First-principles data

WC predicts that Au9HgSn2 (space group C2) (+3% biaxial strain in the (001) plane) has an electronic density of states near the Fermi level (within about 0.4 eV) of 0.305 states/eV per atom.
PET-OMAD-S (machine-learned potential) gives As1 Nb1 P3 W1 (space group Cm, monoclinic) (at 4 GPa) an average volume per atom of 15.2 Å^3/atom.
r2SCAN gives Ag1 In1 O1 (space group P4/mmm, tetragonal) an electronic density of states near the Fermi level (within about 0.2 eV) of 0.150 states/eV per atom and a mean carrier speed at the Fermi energy of 7.671 10⁵ m/s.
PBEsol gives C4 Nb1 Ta3 (space group C2/m, monoclinic) (+3% biaxial strain in the (001) plane) a computed bandgap of 0.00 eV.